[GGA-PBEsol] Ca6Mg2O (space group Fm-3m), (111) surface, 5.8 Å film: surface energy γ = 0.64 J/m²
[EAM (force field)] Ti5MoCu2 (space group I4/mmm), (100) surface, 4.4 Å film: surface energy γ = 1.57 J/m²